Calculated properties

With r2SCAN+D3(BJ), we obtain for Hf2VSe4Te2 (C2/m) a minimum first-shell distance around Se of 2.570 Å and a distance from selenium to the furthest atom in its first coordination sphere of 2.603 Å.
Calculations on SiZn8 (No. 139) with r²SCAN (remark: doubtful: the k-mesh, or the interpolation on it, may be too coarse) yield an electronic DOS in a window of about ±0.2 eV centered on the Fermi energy of 0.260 states/eV per atom.
Calculations on As3Pd4Sr2 (No. 119) (at a pressure of 6 GPa) with HSE06 yield a calculated bandgap energy of 0.00 eV.
With MACE-MPA-0 (machine-learned potential), we obtain for AlGaIn2Sb4 (No. 38) (ε_biax = +0.5% in the (001) plane) (remark: without LO-TO splitting) an ω_max(Γ) of 278 1/cm.